Task: estimate the DFT-r2SCAN result for carbon incorporated on the nitrogen sublattice (C_N) (next to 2 Al and 2 Ga) in ordered Ga0.2Al0.8N (space group Imm2, No. 44) (dopant: C, 10%) (remark: doubtful).
Answer: M_tot per cell 0.500 Bohr magnetons and maximum local spin moment 0.092 Bohr magnetons

Task: estimate the PBE+D3(BJ) result for a neutral lithium interstitial (Li_i) in ordered TaBr2.5Cl1.5 (space group Cm, No. 8) (simulation box of 30 atoms).
Answer: M_tot per cell 0.927 Bohr magnetons and maximum local spin moment 0.122 Bohr magnetons

Task: estimate the PBE+D3(BJ) result for indium incorporated on the tin sublattice (In_Sn) in a sheet of ZnSnS2 (dopant: In, 11.1%).
Answer: M_tot per cell 1 Bohr magnetons and maximum local spin moment 0.279 Bohr magnetons

Q: What does DFT-PBEsol give for a neutral titanium vacancy (V_Ti) (site 1 of 3) in Ti3SrBa2O9 (space group Amm2, No. 38) (simulation box of 30 atoms)?
A: The M_tot per cell is 4 Bohr magnetons and the maximum local spin moment is 0.370 Bohr magnetons.

Task: estimate the DFT-PBEsol result for gold incorporated on the zinc sublattice (Au_Zn) in ZnMg2O3 (space group P-3m1, No. 164) (1 of 4 replaced).
Answer: M_tot per cell 0.999 Bohr magnetons and maximum local spin moment 0.489 Bohr magnetons

Q: What does DFT-PBE give for strontium incorporated on the barium sublattice (Sr_Ba) in Mn2BaSb2 (space group I4/mmm, No. 139) (1 of 5 replaced) (remark: doubtful)?
A: The M_tot per cell is 0.000 Bohr magnetons.

Task: estimate the DFT-PBEsol result for gallium incorporated on the zinc sublattice (Ga_Zn) (site 4 of 5) in 15R-ZnS (1 of 20 replaced) (remark: doubtful: the moment doesn't fit the electron count, so bands are partly filled on this k-mesh).
Answer: M_tot per cell 0.702 Bohr magnetons and maximum local spin moment 0.137 Bohr magnetons

Q: What does DFT-PBEsol give for a neutral arsenic vacancy (V_As) (next to 4 In) in AlIn2As3 (space group I-4m2, No. 119) (simulation box of 30 atoms) (remark: doubtful: the moment doesn't fit the electron count, so bands are partly filled on this k-mesh)?
A: The M_tot per cell is 0.740 Bohr magnetons and the maximum local spin moment is 0.027 Bohr magnetons.

Task: estimate the DFT-PBE result for tin incorporated on the gallium sublattice (Sn_Ga) in ordered AgIn0.5Ga0.5Te2 (space group I-4, No. 82) (1 of 5 replaced) (remark: doubtful).
Answer: M_tot per cell 0.247 Bohr magnetons and maximum local spin moment 0.032 Bohr magnetons

Task: estimate the PBE+D3 result for a neutral gallium-on-arsenic antisite (Ga_As) in GaAl2P2As (space group Imm2, No. 44) (simulation box of 30 atoms) (remark: doubtful: the moment doesn't fit the electron count, so bands are partly filled on this k-mesh).
Answer: M_tot per cell 0.649 Bohr magnetons and maximum local spin moment 0.071 Bohr magnetons

Task: estimate the AM05 result for scandium incorporated on the titanium sublattice (Sc_Ti) in TiLi4O4 (space group Cmcm, No. 63) (1 of 4 replaced).
Answer: M_tot per cell 1 Bohr magnetons and maximum local spin moment 0.186 Bohr magnetons

Q: What does rVV10 give for phosphorus incorporated on the sulfur sublattice (P_S) (site 3 of 3) in ordered GaSe0.625S0.375 (space group P3m1, No. 156) (1 of 9 replaced) (remark: doubtful)?
A: The M_tot per cell is 0.125 Bohr magnetons and the maximum local spin moment is 0.028 Bohr magnetons.

Q: What does DFT-r2SCAN give for a neutral hydrogen interstitial (H_i) in Sc2GaLaO6 (space group R3, No. 146) (simulation box of 40 atoms)?
A: The M_tot per cell is 1 Bohr magnetons and the maximum local spin moment is 0.144 Bohr magnetons.

Q: What does DFT (LDA) give for a neutral sulfur vacancy (V_S) in ZrSSe (space group P3m1, No. 156) (simulation box of 27 atoms)?
A: The M_tot per cell is 0.000 Bohr magnetons and the maximum local spin moment is 0.000 Bohr magnetons.

Task: estimate the PBE+D3 result for N substituting for O (site 7 of 8) in MgZnO2 (space group P3m1) (4.17% N) (remark: doubtful: the moment doesn't fit the electron count, so bands are partly filled on this k-mesh).
Answer: M_tot per cell 0.840 Bohr magnetons and maximum local spin moment 0.443 Bohr magnetons

Q: What does DFT-PBEsol give for oxygen incorporated on the nitrogen sublattice (O_N) in zinc-blende AlN (1 of 27 replaced) (remark: doubtful)?
A: The M_tot per cell is 0.330 Bohr magnetons and the maximum local spin moment is 0.001 Bohr magnetons.

Task: estimate the PBEsol+D3 result for a neutral gallium vacancy (V_Ga) (site 2 of 2) in ordered Ga0.8Al0.2P (space group Imm2, No. 44) (simulation box of 30 atoms) (remark: doubtful).
Answer: M_tot per cell 0.204 Bohr magnetons and maximum local spin moment 0.095 Bohr magnetons

Task: estimate the DFT-PBEsol result for a neutral tin vacancy (V_Sn) in HfSnO4 (space group Cmmm, No. 65) (simulation box of 24 atoms).
Answer: M_tot per cell 3.998 Bohr magnetons and maximum local spin moment 0.635 Bohr magnetons

Task: estimate the RPBE result for P substituting for C (site 6 of 6) in ZrSiC2 (space group P3m1) (1 in 18) (remark: doubtful: the moment doesn't fit the electron count, so bands are partly filled on this k-mesh).
Answer: M_tot per cell 0.750 Bohr magnetons and maximum local spin moment 0.254 Bohr magnetons

Q: What does DFT-r2SCAN give for magnesium incorporated on the indium sublattice (Mg_In) in ordered Sc0.5In0.5N (space group R-3m, No. 166) (biaxial ε_∥ = +1.6% in (0001) ({111} in cubic indices), 1/7 substitution) (remark: doubtful)?
A: The M_tot per cell is 0.038 Bohr magnetons and the maximum local spin moment is 0.003 Bohr magnetons.

Q: What does r²SCAN+D3(BJ) give for Nb substituting for Hf in HfSnS4 (space group P-3m1) (1 in 4) (remark: doubtful)?
A: The M_tot per cell is 1.006 Bohr magnetons and the maximum local spin moment is 0.616 Bohr magnetons.

Task: estimate the PBE+D3(BJ) result for a neutral hydrogen interstitial (H_i) in rutile MgF2 (simulation box of 24 atoms).
Answer: M_tot per cell 1 Bohr magnetons and maximum local spin moment 0.579 Bohr magnetons

Q: What does DFT-PBEsol give for Ag substituting for Co in CoAl2O4 (space group Fd-3m) (1 in 8) (remark: doubtful: the moment doesn't fit the electron count, so bands are partly filled on this k-mesh)?
A: The M_tot per cell is 2.812 Bohr magnetons and the maximum local spin moment is 2.381 Bohr magnetons.

Task: estimate the DFT-r2SCAN result for antimony incorporated on the tellurium sublattice (Sb_Te) in Cd3TeS2 (space group Cm, No. 8) (1 of 6 replaced).
Answer: M_tot per cell 0.996 Bohr magnetons and maximum local spin moment 0.248 Bohr magnetons